Compound; Symmetry; System; Functional; Remark; Result
Ti3Cu2Al4; #12; (001) slab, film 13.5 angstroms in thickness; r2SCAN meta-GGA; -; surface energy σ 1.77 J/m^2
Ba3Ga3Si2NbO14; P321; Y substituting for Ba, 1 in 6; r2SCAN meta-GGA; -; "a-axis length 8.428 Å; cell length c 5.213 Å; average of the 8 shortest interatomic distances from the doping site 2.479 Å; relative change in volume per atom -2.897 %"
ZrNiB4; Cmmm; (110) surface, 11.2 Å film; r2SCAN meta-GGA; -; "mean nearest-neighbour (NN) spacing 1.907 Å; slab thickness between the outermost nuclei 9.950 Å; minimum nearest-neighbour distance 1.663 Å"
MgTaRh2; I4/mmm; (100) surface, 4.2 Å film; HSE06 hybrid DFT; doubtful: it includes the strain energy of another functional's geometry; surface energy σ 1.91 J/m^2